{"compound": "the reactant complex of the gas-phase protolysis Hf(NH2)3F + NH3 → Hf(NH2)4 + HF", "system": "singlet", "method": "ωB97X-D3(BJ)", "H-F bond distance (bond that forms during the reaction) [angstrom]": 2.84, "Mayer bond order of the H–F bond formed in the reaction": 0.00}